First-principles data

## Au4CuSr2Ge3 in #115
r2SCAN meta-GGA results
Re(ε) at 633 nm: 0.03
imaginary relative permittivity (2nk) at 633 nm: 18

## CeTeS in Pnma
HSE06 hybrid DFT results
largest unsigned sphere-projected magnetic moment among cerium sites: 0.83 μ_B